Calculated properties

Within r2SCAN, Ta3GaB4 [P-6m2] is found to have a total magnetic moment per atom of 0.00 Bohr magnetons per atom.